Calculated properties

Calculations on the N(C)–As(C) pair in diamond (C) (charge +1, spin 1/2, about Cs symmetry, nucleus: C with 4 C at 1.53 to 1.54 Å, 3.71 Å from the atom with the most spin, mean of 2 alike) with DFT-HSE06 yield a principal ¹³C hyperfine value (smallest in size) of 11.3 MHz, a principal ¹³C hyperfine value (middle in size) of 11.5 MHz, a principal ¹³C hyperfine value (largest in size) of 15.3 MHz and a core-polarization part of the isotropic ¹³C hyperfine coupling of -0.84 MHz.
Calculations on an Ir(Si) center in 3C-SiC (3C polytype, charge 0, spin 1/2, about Cs symmetry, nucleus: C with 4 Si at 1.88 to 1.89 Å, 4.77 Å from the atom with the most spin, mean of 2 alike, the highest in isotropic coupling's size of 4 such) with DFT-HSE06 (remark: probably depends on the cell's size) yield a principal ¹³C hyperfine value (smallest in size) of 14.6 MHz, a principal ¹³C hyperfine value (middle in size) of 14.7 MHz, a principal ¹³C hyperfine value (largest in size) of 17.3 MHz and a core-polarization part of the isotropic ¹³C hyperfine coupling of -0.49 MHz.